Calculations on Si-site Al (Al<sub>Si</sub>) in Mg<sub>2</sub>SnSiP<sub>4</sub> (I-4) with the study of a defect (r2SCAN+rVV10, against HSE06's band edges) yield an energy of formation of the defect with the Fermi energy at the gap centre, in the growth limit that favours it of 0.56 eV.